1. PdAgCs2I5 (space group P4/mmm): r²SCAN+rVV10 m*_DOS,e 0.22 m₀, lightest principal electron mass 0.22 m₀, largest principal value of the conduction-band effective mass tensor 0.25 m₀, energy separation to the next conduction band at the CBM 4.30 eV, hole DOS mass 0.69 m₀, lowest hole effective mass in any crystal direction 0.28 m₀
2. Pd5TlSe (space group P4/mmm): r²SCAN+rVV10 ΔEf -0.27 eV atom⁻¹
3. AlMg3N3 (space group R3m), compare: mixture: RPBE volume V from the Hammer–Hansen–Nørskov functional (RPBE) 12.41 A^3/atom, E_form (GGA-RPBE) -0.709 eV atom⁻¹
4. SnSb2Te4 (space group R-3m): optB86b-vdW magnetization M 0.00 μ_B/atom
5. KI2O5F (space group P21): r²SCAN+rVV10 maximum electromechanical coupling coefficient k_t² 27.8 %, maximum longitudinal piezoelectric strain coefficient 22.5 pC/N, piezoelectric coefficient e33 along the direction of its maximum 0.89 C m⁻², maximum effective transverse piezoelectric coefficient e31,f 0.28 C m⁻², maximum longitudinal piezoelectric voltage coefficient 335.9 mV m/N, (e31,f²/ε)_max 1.3 GPa
6. Zr3La2O9 (space group P-1): DFT-r2SCAN εs 27.0
7. BaAgP (space group P63/mmc): r²SCAN+rVV10 magnetization M 0.00 μ_B/atom
8. AgMg2Li (space group P4/mmm): DFT-r2SCAN electrical resistivity of a square nanowire 8 nm wide at 300 K (r2SCAN) 14.8 μΩ-cm
9. K6(B3O6)(N3)3 (space group R32): DFT-HSE06 theoretical band gap Eg 5.38 eV
10. NO2BrF6 (space group P2/m): the Bethe-Salpeter equation for an X-ray absorption spectrum (on r²SCAN's bands) X-ray absorption cross section at the first maximum of the nitrogen K edge from the Bethe–Salpeter equation 15.325 Mb
11. NaAlC2O6 (space group R-3): DFT-HSE06 theoretical band gap Eg 6.85 eV
12. Cu3Na2CsAs2 (space group R-3m): DFT-HSE06 theoretical direct gap Eg^dir 1.04 eV